compound & symmetry & case & functional & result \\
\hline
CdZn2HgTe4 & I-4 & - & SevenNet-l3i5 (machine-learned potential) & volume 33 Å³/atom \\
Hf5TiN6 (hafnium titanium nitride) & P-6m2 & vanadium on the titanium site, 1 of 4 replaced & DFT-HSE06 & density of states within about 0.4 eV of the Fermi level 0.207 states/eV per atom \\